First-principles data

r2SCAN run on cubic Eu1 H6 Ir1 Rb1 [F-43m] finished: shear elastic modulus = 15.4 GPa, elastic modulus (E) = 40.5 GPa, Poisson's ratio ν = 0.31, mass density = 5.94 g cm⁻³, modulus of hydrostatic compression = 36.4 GPa, universal anisotropy index A^U = 0.22
r2SCAN run on monoclinic B1 Cu1 O5 Sb1 [C2/c] finished: formation energy = -1.59 eV per atom
r2SCAN+rVV10 run on orthorhombic Bi1 In1 Te1 [Pnma] finished: E_hull = 0.0 meV/atom, atomisation energy per atom = 2.87 eV per atom, mass density = 7.23 g cm⁻³, spin-orbit-corrected formation energy per atom = -0.290 eV per atom
r2SCAN run on CuAlHfS4 [Imma] finished: a-axis hole mass mh,a = 0.64 m₀, c-axis hole effective mass = 0.74 m₀, hole effective mass along [010] = 0.83 m₀
r2SCAN run on tetragonal Al4 Au8 Sr1 [I4/mmm] finished: ρλ product along the least favorable axis = 15.2 ×10⁻¹⁶ Ω m²
r2SCAN+rVV10 run on triclinic S8 Te1 Tl2 [P-1] finished: VB1–VB2 splitting = 0.51 eV
r2SCAN+rVV10 run on orthorhombic Pb1 S3 U1 [Pnma] finished: average volume per atom = 27.0 Å³ per atom
r2SCAN run on hexagonal As3 Ge3 Ti10 [P-62m] finished: mean imaginary part of the interband dielectric function from 800 to 2500 nm = 36
r2SCAN run on orthorhombic Al14 Ga1 Zn1 [Amm2] finished: formation energy = 0.03 eV per atom
r2SCAN run on orthorhombic Mg5 Ni1 Pd6 [Immm] finished: Bader volume averaged over Mg sites = 5.4 Å³, Bader volume averaged over Ni sites = 12.8 Å³, Bader volume averaged over Pd sites = 23.5 Å³
r2SCAN+U run on cubic Cr1 O6 Pb2 Ta1 [Fm-3m] finished: conduction-band effective mass = 0.32 m₀
r2SCAN run on trigonal I1 Na1 O6 Pd1 [P312] finished: conduction-band effective mass = 2.90 m₀
r2SCAN run on tetragonal Al3 Sc2 Y1 [P4/mmm] finished: width of the energy range where the principal components of Re ε differ in sign = 0.00 eV, mean imaginary part of the interband dielectric function from 800 to 2500 nm = 24
r2SCAN+rVV10 run on monoclinic Cs2 Pa1 Pb2 S6 [C2/m] finished: real part of the dielectric constant at a wavelength of 633 nm = 5.9, dielectric loss factor ε″ at 633 nm wavelength = 0.33
r2SCAN run on tetragonal Ru2 Sb1 Y5 [I4/mcm] finished: principal component of the electric field gradient at the ruthenium site = -6.40 ×10²¹ V/m², asymmetry parameter η of the Ru EFG tensor = 0.62, absolute value of the nuclear quadrupole coupling constant of ruthenium = 71.2 MHz, highest Ru NQR frequency = 20.0 MHz, principal component of the electric field gradient at the antimony site = -0.25 ×10²¹ V/m², asymmetry parameter η of the Sb EFG tensor = 0.00
r2SCAN run on cubic Au1 Li3 [Fm-3m] finished: density of states at the Fermi level = 0.30 per eV per atom
r2SCAN run on orthorhombic Au4 In9 Mg11 [Cmmm] finished: mean Bader effective charge QB of Mg = 1.54 e, mean Bader effective charge QB of Au = -1.98 e, mean Bader effective charge QB of In = -1.00 e
r2SCAN+rVV10 run on rhombohedral Cl1 F1 I1 La1 [R3m] finished: hole effective mass mh* in the (001) plane = 1.0 m₀, c-axis hole effective mass = 22 m₀
r2SCAN run on orthorhombic Al1 La1 Mg1 Pt1 [Amm2] finished: reflectance at 450 nm = 55 %, reflectance at 550 nm = 56 %, reflectance at 633 nm = 56 %, reflectance at 650 nm = 56 %
r2SCAN run on Hf3Te [I-4] finished: first-neighbor distance r(Hf–Te) = 2.87 angstrom
HSE06 run on monoclinic Bi3 Sb1 Se3 [P21/m] finished: theoretical minimum vertical gap between the valence and conduction bands = 0.76 eV, theoretical band gap with SOC = 0.00 eV
r2SCAN run on monoclinic Ca3 N6 U1 Zr2 [C2/m] finished: U magnetic moment = 0.87 Bohr magnetons
r2SCAN+rVV10 run on cubic Br20 Cr1 Rb8 Zr6 [Fm-3m] finished: formation energy = -1.70 eV per atom
r2SCAN run on monoclinic Cr1 S6 Sc1 Y2 [P21/c] finished: B0 = 86 GPa